compound & system & method & remark & Bader effective charge of rhodium in the ground state [e] & Q$_{Bader}$ of Rh (final state, incl. core-hole charge) [e] & initial-state Rh 3d5/2 CLS range over like atoms (max − min) [eV] \\
\hline
adsorbate-free Rh(111) & surface Rh atom (bonded to 9 Rh, and to C of the adsorbate; 0.1 Å above the adsorbate-free surface's top heavy atom; one of 2 alike) beside reacted thiophene (rearranged), surface coverage 1.01 nm⁻² & r2SCAN on r2SCAN+rVV10 geometries & other products may be lower & 0.08 & -0.05 & 0.12 \\